Formula & Space group & System & Functional & Remark & Surface energy γ [J/m²] & measured \\
\hline
In$_2$Si$_2$O$_7$ (indium pyrosilicate) & C2/m & (110) surface plane, 5.2 Å thick film & DFT (PBE) & doubtful: it includes the strain energy of another functional's geometry & 0.76 & - \\
AlGaCo$_2$ & P4/mmm & (110) surface plane, 4.1 Å thick film & DFT (PBE) & - & 1.92 & - \\
NiCoAsSb & P3m1 & (11$\bar{2}$0) surface plane, 5.6 Å thick film & DFT (PBE) & doubtful: it includes the strain energy of another functional's geometry & 1.06 & - \\
Mg (elemental magnesium) & R$\bar{3}$m & (0001) surface plane, 13.0 Å thick film & PET-OMAD-S (machine-learned potential) & - & 0.59 & Mg (P63/mmc): mean surface energy = 0.79 J/m² \\
Re$_2$SiGe & P2$_1$ & (100) surface plane, 9.7 Å thick film & DFT (PBEsol) & doubtful: it includes the strain energy of another functional's geometry & 2.18 & - \\
β-FeP4 & C2/c & (001) surface, 13.7 Å film & DFT (PBEsol) & doubtful & 1.07 & - \\
ReSTe & F$\bar{4}$3m & (001) surface plane, 5.0 Å thick film & DFT (r2SCAN) & doubtful: it includes the strain energy of another functional's geometry & 0.56 & - \\
LiMoC2 & R-3m & (11-20) surface, 7.7 Å film & DFT (r2SCAN) & doubtful & 0.55 & - \\
zircon-type thorium orthogermanate & - & (100) surface plane, 10.9 Å thick film & r2SCAN+D3(BJ) & - & 1.01 & - \\
NiW & P4/mmm & (110) surface plane, 3.7 Å thick film & DFT-LDA & doubtful: it includes the strain energy of another functional's geometry & 2.99 & - \\
Mo4Re & C2/m & (100) surface, 19.1 Å film & optB88-vdW & doubtful: it includes the strain energy of another functional's geometry & 3.20 & - \\
CoRh & R$\bar{3}$m & (10$\bar{1}$0) surface plane, 5.3 Å thick film & DFT (PBEsol) & - & 2.63 & - \\
L10-ordered GaMn & - & (101) surface plane, 8.7 Å thick film & DFT (PBE) & - & 1.29 & - \\
CrTiH & Amm2 & (110) surface plane, 7.5 Å thick film & DFT (PBEsol) & doubtful & 2.54 & - \\
Ni$_2$CaAs$_2$ & I4/mmm & (100) surface plane, 8.2 Å thick film & MACE-MPA-0 (machine-learned potential) & - & 0.90 & - \\
Pb$_2$SSe & P3m1 & (11$\bar{2}$0) surface plane, 10.1 Å thick film & DFT (PBE) & - & 0.12 & - \\
Ni$_2$Pt & P2/m & (001) surface plane, 12.5 Å thick film & vdW-DF-cx & doubtful: it includes the strain energy of another functional's geometry & 2.14 & - \\
CsI$_3$ (caesium triiodide) & Pnma & (010) surface plane, 10.2 Å thick film & DFT-LDA & doubtful: it includes the strain energy of another functional's geometry & 0.11 & - \\
MgPt2Al & P21 & (001) surface, 10.0 Å film & DFT (r2SCAN) & - & 1.27 & - \\
rocksalt scandium monosulphide & Fm$\bar{3}$m & (110) surface plane, 7.3 Å thick film & MACE-MPA-0 (machine-learned potential) & - & 0.87 & - \\
PbAu$_2$Ca$_2$ & P4/mbm & (100) surface plane, 11.7 Å thick film & DFT (PBE) & - & 0.91 & - \\
FePd & R-3m & (11-20) surface, 4.0 Å film & DFT-LDA & doubtful: it includes the strain energy of another functional's geometry & 2.42 & - \\
Pd$_3$Pt$_2$ & C2/m & (100) surface plane, 4.0 Å thick film & EAM (force field) & - & 2.10 & - \\
ZrTiN2 & P4/mmm & (110) surface, 4.4 Å film & MACE-MPA-0 (machine-learned potential) & - & 1.38 & - \\
Ta$_3$B$_2$ & P4/mbm & (100) surface plane, 9.3 Å thick film & DFT (r2SCAN) & doubtful: it includes the strain energy of another functional's geometry & 3.48 & - \\
Ti$_2$SiSn & Pmn2$_1$ & (100) surface plane, 5.7 Å thick film & DFT (PBE) & - & 1.42 & - \\
orthorhombic tridymite (silicon(IV) oxide) & C222$_1$ & (110) surface plane, 4.4 Å thick film & DFT (r2SCAN) & doubtful: it includes the strain energy of another functional's geometry & 0.66 & SiO2 (amorphous): mean surface energy = 0.259 J/m² (296 K, heat of solution) \\
V$_2$CaAs$_2$ & P$\bar{3}$m1 & (11$\bar{2}$0) surface plane, 7.9 Å thick film & DFT (PBEsol) & doubtful: it includes the strain energy of another functional's geometry & 1.28 & - \\
MgGaInO$_4$ & R3m & (11$\bar{2}$0) surface plane, 8.5 Å thick film & DFT-LDA & doubtful: it includes the strain energy of another functional's geometry & 1.49 & - \\
MoWN & I4$_1$md & (110) surface plane, 6.0 Å thick film & DFT (PBEsol) & - & 3.05 & - \\
WZ gallium monoarsenide & - & (10$\bar{1}$0) surface plane, 3.4 Å thick film & RPBE+D3 & doubtful: it includes the strain energy of another functional's geometry & 0.60 & GaAs (zinc-blende, F-43m): surface energy = 0.86 J/m² ((110) face) \\
MoSi2-type Pd$_2$Hf & - & (110) surface plane, 9.7 Å thick film & DFT (PBE) & - & 1.46 & - \\